First-principles data

At the MACE-MPA-0 (machine-learned potential) level, trigonal Ni₂Ir₃FeSi₃ (space group No. 156) shows a ΔEf of -0.24 eV atom⁻¹.

According to r²SCAN+rVV10, monoclinic YSb₂BN₄ (space group No. 8) (at 6 gigapascals) (remark: doubtful) has a harmonic average of the effective mass of holes over crystal directions of 0.824 m₀.

According to revPBE, TaNiSi (space group F-43m) has an average volume per atom of 15.4 Å3/atom.

At the PBEsol level, hexagonal CuCo₃ (space group No. 187) shows a density of states N(E) averaged over approximately EF ± 0.2 eV of 0.991 states/eV per atom, an average Fermi velocity of 2.762 10⁵ m/s, a spin polarization P close to the Fermi level of -64.97 % and a largest local magnetic moment (spin contribution) of 1.604 μ_B.

According to HSEsol, InAsNi2O6 (space group R3) has a calculated Eg^dir of 2.567 eV and a largest local magnetic moment (spin contribution) of 1.676 μ_B.

At the r²SCAN level, trigonal ordered W₀.₅Mo₀.₅N (space group No. 156) (under biaxial strain of -0.8% in the (0001) plane) shows an average volume per atom of 10.0 Å3/atom.

According to PBEsol, CoCu (space group Cm) has an average volume per atom of 10.9 Å3/atom.

At the PBEsol level, cubic ZrHfSnPbO₆ (space group No. 216) shows a ΔEf of -2.52 eV atom⁻¹.

According to MACE-MPA-0+D3(BJ) (machine-learned potential), orthorhombic ordered Sn₀.₅Ge₀.₅O₂ (space group No. 31) (uniaxially strained by +4.5% along [100], zero transverse strain) has a strain energy of 24.24 meV/atom and a uniaxial stress (tension positive) of 15.05 GPa.

At the PBE level, monoclinic ordered Sc₀.₅In₀.₅N (space group No. 12) shows a d_min(Sc–first shell) of 2.252 angstrom and a d_max from Sc to its first coordination shell of 2.310 angstrom.

According to PBE+D3, tetragonal Al₂In₂Na₃K (space group No. 115) (under uniaxial strain of -0.5% in the [110] direction) has a density of states N(E) averaged over approximately EF ± 0.2 eV of 0.197 states/eV per atom.

At the GLLB-SC level, Cs2SnICl5 (space group I4mm) shows a harmonic average of the effective mass of holes over crystal directions of 1.434 m₀.